DFT results

At the r2SCAN level, MnCuGa (space group P63/mmc) shows a formation energy of -0.19 eV/atom.
According to r2SCAN, CsRbAu2Hg2 (space group P-3m1, trigonal) has a formation energy of -0.31 eV/atom.
Experiment gives Cr2N (P-31m) a formation enthalpy of -126 kJ/mol (298 K). At the r2SCAN level, Cr2N (space group Pbcn) shows a formation energy of -0.45 eV/atom.
At the r2SCAN+rVV10 level, Ba2CdPaS5 (space group Cmc21) shows a formation energy of -1.95 eV/atom.